DFT results

crystal; symmetry; functional; remark; result
tetragonal Ru5Hf2B2As; P4/mbm, tetragonal; DFT (r2SCAN); -; "number of 4s electrons per arsenic atom in filled states 1.5; occupied As 4s band center relative to the Fermi level -12.72 eV; number of 4p electrons per arsenic atom in filled states 3.4; occupied As 4p band center relative to the Fermi level -5.16 eV"
triclinic C13H13AgN2O2S; P-1, triclinic; r²SCAN+rVV10; -; "energy above hull (E_hull) 230 meV atom⁻¹; energy of cohesion 4.86 eV per atom; density ρ 1.92 g/cm^3"
hexagonal GaCsGeO4; P63, hexagonal; DFT (r2SCAN); -; "density of states effective mass for electrons 0.39 m₀; effective DOS N_c (T = 300 K) 6.2e+18 per cm³; energy difference between the first and second conduction bands 1.68 eV; effective mass of holes 6.9 m₀; density-of-states mass m_d* for holes 18 m₀; VB effective density of states at 300 K 2e+21 per cm³"
tetragonal MnCs3Cl6; I4/mmm, tetragonal; r²SCAN+U+rVV10; -; "energy above hull (E_hull) 77 meV atom⁻¹; density ρ 3.18 g/cm^3"
In3NpF7; Cm; r²SCAN+U; -; "number of 5s electrons per indium atom in filled states 1.7; DOS-weighted average of E − E_VBM over occupied In 5s states -1.61 eV; number of 5p electrons per indium atom in filled states 0.6; DOS-weighted average of E − E_VBM over occupied In 5p states -3.22 eV; number of 6d electrons per neptunium atom in filled states 1.2; DOS-weighted average of E − E_VBM over occupied Np 6d states -5.39 eV"
WFe2Ni2; C2/m; r²SCAN + spin-orbit coupling; -; "magneto-crystalline anisotropy energy density K_MCA 2.48 MJ/m³; magnetocrystalline energy 0.46 meV per magnetic atom; anisotropy field 6.1 T; κ (magnetic hardness) 1.74; upper bound on (BH)_max 205 kJ/m³; spin part of the magnetisation 1.01 T"
YRhAl4; Cmcm; DFT (r2SCAN); metallic, and in good metals electrons carry most of the heat; "K/G 1.73; longitudinal speed of sound 6.19 km/s; transverse sound velocity 3.53 km/s; average sound speed v_avg 3.93 km/s; Θ_D 446 K; theoretical minimum κ_L 1.1 W m-1 K-1"
trigonal ZnTiN2 (zinc titanium nitride); P3m1, trigonal; r²SCAN shifted to the HSE06 gap; -; "refractive index n (λ → ∞) 3.03; electronic dielectric constant 9.16; 589 nm refractive index 3.41; static electronic birefringence 0.289; birefringence Δn at 589 nm 0.480; photon energy at which the direct absorption coefficient reaches 1 μm⁻¹ 2.49 eV"